Simulation summary

| crystal | system | functional | remark | result |
|---|---|---|---|---|
| surface reaction NH₃(ads) + Cl(ads) → NH₂(ads) + HCl(ads) on Co/Si-terminated CoSi(100) | - | rev-vdW-DF2 | - | breaking N-H bond distance at the TS 1.85 Å; transition-state H–Cl distance for the bond being formed 1.35 Å; magnitude of the imaginary vibrational wavenumber at the saddle point, slab kept rigid 205 cm^-1; net Bader charge on the adsorbate in the activated complex -0.65 e; ZPE correction to Ea,fwd -0.15 eV |
| Si(110), with one H on each top Si atom | band of the rock of CH3 bonded to Si (mixed with the antisymmetric Si-C stretch of CH3 bonded to Si; the 2nd highest in wavenumber of 3 such; 2 modes per cell) at the reacting site after the step Si-H* + SiMe3(NMe2) → Si-SiMe3* + HNMe2, 1.3 nm² cell | r2SCAN+rVV10 | the product may have lower forms | proportion of the band due to the named motion 64 % |